DFT results

Q: What does r2SCAN+U+rVV10 give for orthorhombic Na4AgVCl8 (space group Cmmm, #65)?
A: The first-neighbor distance r(V–Cl) is 2.39 angstrom, the first-neighbor distance r(Ag–Cl) is 2.61 angstrom and the first-neighbor distance r(Na–Cl) is 2.74 angstrom.

Q: What does r2SCAN meta-GGA give for hexagonal Hf6CrGa2 (space group P-62m, #189)?
A: The first-neighbor distance r(Hf–Cr) is 2.65 angstrom and the first-neighbor distance r(Hf–Ga) is 2.89 angstrom.

Task: estimate the r2SCAN meta-GGA result for triclinic Ti4V (space group P-1, #2).
Answer: first-neighbor distance r(Ti–V) 2.61 angstrom and d_NN(Ti–Ti) 2.81 angstrom

Q: What does r2SCAN meta-GGA give for monoclinic La8PdGa2 (space group C2/m, #12)?
A: The first-neighbor distance r(La–Pd) is 3.04 angstrom and the first-neighbor distance r(La–Ga) is 3.16 angstrom.

Task: estimate the r2SCAN+rVV10 result for monoclinic Tl2TcCl4F2 (space group C2/m, #12).
Answer: first-neighbor distance r(Tc–F) 1.94 angstrom, first-neighbor distance r(Tc–Cl) 2.36 angstrom and first-neighbor distance r(Tl–F) 2.78 angstrom

Q: What does r2SCAN meta-GGA give for Ag3RhF8 (space group C222)?
A: The first-neighbor distance r(Rh–F) is 1.94 angstrom and the first-neighbor distance r(Ag–F) is 2.10 angstrom.

Task: estimate the r2SCAN meta-GGA result for orthorhombic AcCuTh2N4 (space group Cmcm, #63).
Answer: first-neighbor distance r(Cu–N) 2.01 angstrom, first-neighbor distance r(Th–N) 2.41 angstrom and first-neighbor distance r(Ac–N) 2.62 angstrom

Q: What does r2SCAN meta-GGA give for monoclinic Ni2Pt2Zn3 (space group C2/m, #12)?
A: The first-neighbor distance r(Ni–Zn) is 2.51 angstrom, the first-neighbor distance r(Ni–Pt) is 2.58 angstrom and the first-neighbor distance r(Pt–Zn) is 2.59 angstrom.

Task: estimate the r2SCAN+rVV10 result for GdPuBr6 (space group C2).
Answer: first-neighbor distance r(Gd–Br) 2.82 angstrom and first-neighbor distance r(Pu–Br) 2.87 angstrom

Task: estimate the r2SCAN+rVV10 result for monoclinic K3SnSb3 (space group Cm, #8).
Answer: d_NN(Sb–Sb) 2.87 angstrom, first-neighbor distance r(Sn–Sb) 2.87 angstrom, first-neighbor distance r(K–Sn) 3.54 angstrom and first-neighbor distance r(K–Sb) 3.56 angstrom

Q: What does r2SCAN meta-GGA give for orthorhombic Ca3Cu4Si4 (space group Immm, #71)?
A: The d_NN(Si–Si) is 2.37 angstrom, the first-neighbor distance r(Cu–Si) is 2.48 angstrom and the first-neighbor distance r(Ca–Si) is 2.94 angstrom.

Q: What does r2SCAN+U give for orthorhombic Sr2La2Cu3FeO10 (space group Pbam, #55)?
A: The first-neighbor distance r(Cu–O) is 1.85 angstrom, the first-neighbor distance r(Fe–O) is 1.95 angstrom, the first-neighbor distance r(La–O) is 2.51 angstrom and the first-neighbor distance r(Sr–O) is 2.59 angstrom.